At the PBEsol level, CaAu2Al in R-3m shows a N(E) within ~0.2 eV of EF of 0.447 states/eV per atom, a Fermi-surface average of vF of 8.089 10⁵ m/s, an isotropic shear modulus μ (Hill approximation) of 28.56 GPa, a Young's modulus E in the Hill approximation of 74.19 GPa, an elastic constant C11 of 146.3 GPa and an elastic constant C12 of 65.60 GPa.